compound & case & functional & remark & result \\
\hline
a-In-Zn-O (cation ratio In:Zn = 1:3) & Zn atom (bonded to 4 O; 3.19 Å from the defect) at an O vacancy (charge +2; the missing O was bonded to 1 In and 3 Zn; nearest metals Zn at 1.7 Å, In at 2.0 Å, Zn at 2.6 Å, Zn at 3.1 Å and Zn at 3.2 Å) & HSE06 on r2SCAN geometries & such values missed their lab check; a learned potential made the glass & nuclear quadrupole coupling constant C_Q of ⁶⁷Zn 22.6 MHz \\
amorphous InGaZnO4 of low density (5.53 g/cm³) & Zn atom (neighbours O at 2.00, 2.05, 2.12, 2.19 and 2.33 Å; H at 1.67 Å; nearest metal Ga at 2.82 Å; 1.67 Å from the defect) at interstitial H (charge -1; as H on metal; nearest metals Zn at 1.7 Å, Ga at 1.8 Å, Zn at 2.2 Å, Ga at 2.9 Å and Ga at 3.1 Å) & HSE06 on r2SCAN geometries & such values missed their lab check; a learned potential made the glass; usually not the lowest form at this charge; the sign means little, as η is near 1 & nuclear quadrupole coupling constant C_Q of ⁶⁷Zn 15.1 MHz; EFG asymmetry parameter η 0.91 \\
amorphous In-Ga-Zn-O (In:Ga:Zn = 4:2:3) & Zn atom (bonded to 4 O at 1.92 to 2.06 Å), quenched, defect-free, sample ID 5 & HSE06 on r2SCAN geometries & such values missed their lab check; a learned potential made the glass & nuclear quadrupole coupling constant C_Q of ⁶⁷Zn 21.5 MHz \\
amorphous In-Ga-Zn oxide (In:Ga:Zn = 5:1:3) & Zn atom (bonded to 4 O at 1.93 to 2.06 Å), defect-free, quenched sample 3 & LAK on r2SCAN geometries & such values missed their lab check; a learned potential made the glass & nuclear quadrupole coupling constant C_Q of ⁶⁷Zn 10.2 MHz \\